Simulation summary

- YRhGa5 (P4/mmm): DFT-r2SCAN mean imaginary part of the interband dielectric function from 800 to 2500 nm 30